{"formula": "tetragonal HfZrSn2S8(100) surface", "sg": "I-4m2, no. 119", "case": "t_film = 8.3 Å", "xc": "r2SCAN", "ionisation energy [eV]": 6.28}
{"formula": "hexagonal lithium sodium carbonate (NaLiCO3)", "sg": "P6_3/mmc, no. 194", "xc": "BLYP", "electron effective mass m* [m₀]": 0.76}
{"formula": "monoclinic Ru3Co2Ni2(010) surface", "sg": "Cm, no. 8", "case": "t_film = 3.9 Å", "xc": "PBEsol", "density of states within about 0.2 eV of the Fermi energy [states/eV per atom]": 1.582, "spin polarization around the Fermi energy [%]": -16.41, "maximum local spin moment [μB]": 1.681}
{"formula": "orthorhombic Fe2PdAl2B2(100) surface", "sg": "Cmmm, no. 65", "case": "t_film = 5.8 Å", "xc": "r2SCAN", "theoretical bandgap [eV]": 0.00}
{"formula": "monoclinic Sn2SeSO10", "sg": "C2, no. 5", "xc": "HSE06", "volume [Å3/atom]": 13.9}
{"formula": "monoclinic NbVO5", "sg": "C2/m, no. 12", "case": "Sn_Nb defect, 1/6 substitution", "xc": "PBEsol", "theoretical maximum bandgap in the neighbourhood of the Fermi energy [eV]": 1.233, "theoretical energy of the lowest unoccupied state relative to the highest occupied state [eV]": 1.233}
{"formula": "rhombohedral Pd2NiAu", "sg": "R-3m, no. 166", "xc": "HSE12s", "density of states within about 0.2 eV of the Fermi energy [states/eV per atom]": 0.252, "spin polarization around the Fermi energy [%]": -12.56, "maximum local spin moment [μB]": 1.581}
{"formula": "orthorhombic Li3Ca3Zn5Sn", "sg": "Imm2, no. 44", "xc": "rVV10", "remark": "doubtful: it includes the strain energy of another functional's geometry", "ΔH_f [eV atom⁻¹]": -0.24}
{"formula": "ZrMnPt2", "sg": "I4/mmm", "xc": "PBEsol", "ΔH_f [eV atom⁻¹]": -0.72}
{"formula": "MgPt2Al", "sg": "I4/mmm", "case": "neutral Al vacancy, 32-atom cell", "xc": "optB88-vdW", "density of states within about 0.4 eV of the Fermi energy [states/eV per atom]": 0.235}
{"formula": "hexagonal Pt2B", "sg": "P6_3/mmc, no. 194", "case": "Cl_B defect, 1/8 substitution", "xc": "HSE06", "density of states within about 0.4 eV of the Fermi energy [states/eV per atom]": 0.290}
{"formula": "orthorhombic Ta3Mo", "sg": "Imma, no. 74", "xc": "HSE06", "theoretical bandgap [eV]": 0.00}
{"formula": "zinc silicate-II", "case": "Mo_Si defect, 1/6 substitution", "xc": "DD-r2SCANH", "remark": "doubtful", "theoretical maximum bandgap in the neighbourhood of the Fermi energy [eV]": 3.195, "experiment": "undoped Zn2SiO4 (willemite, R-3): band gap 5.4 eV"}
{"formula": "Be2Zn3SSe4", "sg": "Cm", "case": "(010) surface, 5.7 Å film", "xc": "PBEsol", "ionisation energy [eV]": 5.85}
{"formula": "trigonal Cd3Zn5S4Te4", "sg": "P3m1, no. 156", "case": "Sb_Te defect (site 4 of 4), 1/12 substitution", "xc": "HSE06", "theoretical energy of the lowest unoccupied state relative to the highest occupied state [eV]": 0.000}
{"formula": "LaCo2Zn5", "sg": "Immm", "case": "(010) surface, 3.6 Å film", "xc": "HSE06", "vacuum work function [eV]": 3.74}
{"formula": "Al", "sg": "I4/mmm", "case": "(110) surface, 4.0 Å film", "xc": "optB86b-vdW", "theoretical bandgap [eV]": 0.00, "experiment": "bulk Al (phase not stated): band gap 0 eV (a metal, no gap)"}
{"formula": "monoclinic In5Al2As6Sb", "sg": "Cm, no. 8", "case": "In_Al (q = 0) defect (next to 4 As), relative to the pure elements, supercell of 28 atoms", "xc": "SevenNet-l3i5 (machine-learned potential)", "energy of formation [eV]": 0.48}
{"formula": "Mg2Sc2Pd", "sg": "I4/mmm", "case": "neutral Pd-on-Sc antisite, 25-atom cell, from the pure elements", "xc": "PET-OMAD-S (machine-learned potential)", "energy of formation [eV]": -0.53}
{"formula": "trigonal Zr3SSe3Te2", "sg": "P3m1, no. 156", "xc": "r2SCAN+D3(BJ)", "density of states within about 0.4 eV of the Fermi energy [states/eV per atom]": 0.211}
{"formula": "tetragonal CaCo4In6", "sg": "I-42m, no. 121", "xc": "SevenNet-0 (machine-learned potential)", "lowest zone-centre optic mode frequency (negative when imaginary) [cm^-1]": 29.01}
{"formula": "tetragonal Y4AsSe3", "sg": "I4/mmm, no. 139", "case": "P_Se defect (site 1 of 2), 1/12 substitution", "xc": "PET-OMat-S (machine-learned potential)", "energy of substitution [eV]": -0.16}
{"formula": "rhombohedral Y8NSe3S3", "sg": "R-3m, no. 166", "xc": "LDA", "density of states within about 0.4 eV of the Fermi energy [states/eV per atom]": 0.410}
{"formula": "cubic HfNbMnCo(110) surface", "sg": "F-43m, no. 216", "case": "t_film = 4.3 Å", "xc": "r2SCAN", "mean distance to the closest neighbouring atom [Å]": 2.491, "geometric slab thickness excluding atomic radii [Å]": 2.616, "separation of the closest pair of atoms [Å]": 2.415}